Simulation summary

Cr₇MoN₈ (Cm, monoclinic), +1.5% biaxial strain in the (001) plane; PW91 (remark: doubtful); DOS within ~0.4 eV of E_F 0.628 states/eV per atom
Zr3NbTi4Si8 (Pmm2), +1.6% biaxial strain in the (001) plane; GGA-PBEsol; DOS within ~0.4 eV of E_F 0.578 states/eV per atom
Ta5NbC3N3 (Imm2); GGA-PBEsol; DOS within ~0.4 eV of E_F 0.323 states/eV per atom
Au₅Cu₃Sn₈ (P2/m, monoclinic), +2% uniaxial strain along [001]; vdW-DF2; DOS within ~0.4 eV of E_F 0.449 states/eV per atom
ZrMoWTiO8 (Pm); GGA-PBEsol; DOS within ~0.4 eV of E_F 0.496 states/eV per atom; spin polarization ratio near the Fermi energy 14.50 %
L12 Fe₃Ga, no spin; r²SCAN; DOS within ~0.4 eV of E_F 2.260 states/eV per atom; E − E_FM (reference started ferromagnetic) 1097 meV per Fe atom
CrTiNbN₃ (P3̄m1, trigonal), P-3m1 order with 0% unlike pairs; WC; DOS within ~0.4 eV of E_F 0.459 states/eV per atom; spin polarization ratio near the Fermi energy 0.41 %; maximum atom-resolved spin moment 2.030 μ_B
TaNbC₂ (P6̄, hexagonal), +3% biaxial strain in the (0001) plane; r2SCAN+rVV10; DOS within ~0.4 eV of E_F 0.502 states/eV per atom